La interstitial in a-Ta$_{40}$W$_{35}$Si$_{25}$, relaxed from the largest voids, mean over sites
functional: DFT (r2SCAN)
remark: a learned potential made the glass
net atomic charge of La at its resting site from Bader analysis: 0.86 e
Bader atomic volume of La in the relaxed resting position: 19.6 Å³
magnetic moment of La at its equilibrium site: 0 Bohr magnetons
equilibrium distance between La and the closest atom: 2.74 angstrom

amorphous Ru$_{46}$W$_{28}$N$_{26}$ with one W atom replaced by La, mean over sites
functional: DFT (r2SCAN)
remark: a learned potential made the glass
Bader charge on the La atom: 1.52 e
atoms-in-molecules (AIM) volume of La: 17.9 Å³
local moment on the La atom: 0 Bohr magnetons
first-neighbour distance of the La atom: 2.46 angstrom

an extra La atom in amorphous SrTiO3, charge +3, mean over cells
functional: DFT (r2SCAN)
remark: a learned potential made the glass
Bader atomic charge of La at the TS of the hop: 2.08 e
net spin moment at the transition state of migration: 0.0 Bohr magnetons
first-neighbor distance of La at the saddle point for migration: 2.18 angstrom
strain energy of the amorphous host at the migration saddle point: 7.46 eV

hexagonal La2O3 in P-3m1, Hf on La's site next to a vacancy of O, charge +3, on the O site with 4 La at 2.37 to 2.45 Å
functional: DFT (r2SCAN)
La Bader charge averaged over 4 atoms located 4.0 Å from the center of the defect: 2.10 e
La Bader charge averaged over 3 atoms located 4.7 Å from the center of the defect: 2.11 e
Q_La (Bader, single atom at r = 4.9 Å from the defect centre): 2.10 e

amorphous Cu$_{50}$Ta$_{50}$ with one Cu atom replaced by La, mean over sites
functional: DFT (r2SCAN)
remark: a learned potential made the glass
Bader charge on the La atom: 0.73 e
atoms-in-molecules (AIM) volume of La: 19.8 Å³
local moment on the La atom: 0 Bohr magnetons
first-neighbour distance of the La atom: 2.65 angstrom

an extra La atom in amorphous CaMgSi2O6, charge +1, mean over cells' lowest sites
functional: DFT (r2SCAN)
remark: a learned potential made the glass
Bader charge on the La atom: 2.19 e
net magnetic moment (spin): 0.0 Bohr magnetons